crystal, space group, functional, remark, enthalpy of mixing ΔH_mix from the R-3c end members InBO3 and InAlO3 [meV per atom]
rhombohedral AlIn2BO6, #155, LDA, doubtful: it includes the strain energy of another functional's geometry, 78.32